## clean Ir(111) surface after uptake of 3.9 Br atoms/nm², removal of one surface atom as Ir(g), lateral cell area of 0.76 nm²
r²SCAN+rVV10 results
remark: not checked against measurements; an upper bound
lowest removal energy found among the sites, with any ligands supplied by the surface: 8.48 eV

## Heusler Cu2TiIn in Fm-3m, r2SCAN structure
LAK + Boltzmann transport with a constant mean free path results
remark: the same calculation in r2SCAN missed its lab check
ordinary RH at 295 K (low-field limit, negative if electron-like): -2.21 ×10⁻¹⁰ m³/C

## Cr(CO)6/hydroxylated m-ZrO2(-111), bridging OH density 4.5 nm⁻², intact molecule, surface coverage 0.75 nm^-2
r²SCAN+rVV10 results
remark: not checked against measurements
adsorption energy, defined as E(adsorbate/surface) − E(surface) − E(free adsorbate): -0.72 eV

## cyclo[CH2CH2CH2CHCH]* → cyclo[CH2CH2CHCHCH]* + H* on W(110)
harmonic transition-state theory on RPBE//rev-vdW-DF2 results
log10 of the forward rate coefficient in s⁻¹ at 200 °C: 8.3
log10 of the forward rate coefficient in s⁻¹ at 300 °C: 9.1
log10 of the forward rate coefficient in s⁻¹ at 400 °C: 9.7
log10 of the reverse reaction rate per site in s⁻¹ at unit coverages and 300 °C: 7.0
log10 of the reactive uptake coefficient per gas-surface collision at T = 300 °C: -2.7

## a-In–Ga–Zn–O with cation ratio In:Ga:Zn = 4:2:3, O atom (bonded to 2 Ga and 1 Zn; 2.55 Å from the defect) at interstitial H (charge +1; as a hydroxyl; nearest metals In at 2.7 Å, Ga at 2.7 Å, In at 2.8 Å, In at 2.8 Å and Ga at 3.2 Å)
HSE06 on r²SCAN geometries results
remark: such values missed their lab check; a learned potential made the glass
C_Q (e²qQ/h) of ¹⁷O: 3.78 MHz

## gas-phase reaction SeCl(NiPr2) → SeCl + NiPr2
a collision-limit estimate on ωB97M(2)//PBE0-D3(BJ) results
remark: not checked against measurements
log10 of an upper bound on the high-pressure rate constant in s⁻¹ at 200 °C: -7.2
log10 of an upper bound on the high-pressure rate constant in s⁻¹ at 300 °C: -2.7
log10 of an upper bound on the high-pressure rate constant in s⁻¹ at 400 °C: 0.5

## S–As pair (neutral atoms, isolated), sign convention: + for a positive As end, state: lowest found
scalar-relativistic r²SCAN results
dipole moment with the atoms 1.8 Å apart: 0.53 D
dipole moment with the atoms 2 Å apart: 1.15 D

## amorphous SiO2 with 4.1 OH groups/nm², O atom (in C4H10O2Si; bonded to C and Si; one of 2 alike) of the adsorbed product of the step O-H* + O-Si(OEt)3* → (O)2Si(OEt)2* + EtOH (earlier: Si(OEt)4 binds at O-H and loses OEt as EtOH), adsorbed at a surface density of 0.69 × 10¹⁴ per cm²
PBEsol ΔSCF on r²SCAN+rVV10 geometries results
remark: its lab check passed, but had no case like this; one small patch, and a learned potential made the glass; the surface is metastable, as it has a lower form; the product may have lower forms
O 1s core ionization energy (relative to the vacuum level of the surface with no adsorbate, calibrated using one experimental peak): 538.15 eV
O 1s CLS relative to the substrate component: -0.01 eV

## pristine Cu(111), diethyl sulfide adsorbed, lateral cell area: 0.88 nm²
RPBE//r²SCAN+rVV10 results
remark: not checked against measurements
adsorption energy for molecular (undissociated) adsorption, negative if favourable: 0.17 eV

## aqueous conversion of [ReO3Cl(H2O)2] (distorted octahedral, singlet) to [ReO3Cl] (tetrahedral, singlet), mass-balanced with liquid-phase water
LC-ωPBE-D3(BJ)/SMD//B3LYP-D4 with no outer waters results
remark: not checked against measurements
Gibbs energy change under standard-state conditions at 25 °C: -3.4 kJ/mol

## symmetric Σ13(431) grain boundary in FCC Al with tilt axis [-111]
r²SCAN + Landauer transport results
remark: this method missed its lab check
area-normalized resistance: 0.371 fΩ m²
mean electron reflection probability: 33.9 %
G/A (Landauer): 0.9149 ×10¹⁵ S/m²

## the gas-phase reaction In(hfac)3 → In(hfac)2 + hfac, hfac: hexafluoroacetylacetonato
ωB97M-V//PBE0-D3(BJ) results
remark: not checked against measurements
bond dissociation energy at 298 K (as an enthalpy): 388.9 kJ/mol
Gibbs free energy of reaction at 298 K and 1 bar: 319 kJ/mol
Gibbs free energy of reaction at 500 K and 1 bar: 269 kJ/mol
Gibbs free energy of reaction at 700 K and 1 bar: 220 kJ/mol

## the reaction Mo(NH)F6* → MoF6* + NH* on Mo/N-terminated β-Mo2N(001)
optB88-vdW//rev-vdW-DF2 results
remark: the same calculation in rev-vdW-DF2 missed its lab check
barrier height from the adsorbed reactant to the transition state: 0.47 eV

## gaseous HfCp2Br2, name: dibromobis(cyclopentadienyl)hafnium
ωB97M-V without VV10//ωB97X-D3(BJ) results
remark: not checked against measurements
mean electronic polarisability at zero frequency: 26.6 Å3

## gas-phase dissociative ionization e⁻ + SiH3(CH2SiMe3) → SiH2(CH2SiMe3)⁺ (rearranged) + H + 2 e⁻
PBE0-D3(BJ)//ωB97X-D3(BJ) results
remark: not checked against measurements
thermodynamic energy threshold E_thr at 0 K: 9.82 eV

## gaseous AsH2(SH), name: (sulfanyl)arsine
ωB97M-V//ωB97X-D3(BJ) results
As 4p character of the excess-electron orbital in the relaxed anion: 59 %
S 3p character of the excess-electron orbital in the relaxed anion: 35 %
rms radius of the anion orbital holding the extra electron after geometry relaxation: 2.4 Å